HISS run on an O vacancy holding one H in amorphous InGaZnO4 of low density (5.53 g/cm³), Fermi level at the conduction band minimum, against ½O2 and ½H2 (remark: a learned potential made the glass; not checked against measurements; some of its traps are shallow in r2SCAN, and may ionise in a larger cell) finished: σ(E_f) over sites, q = -1 = 0.57 eV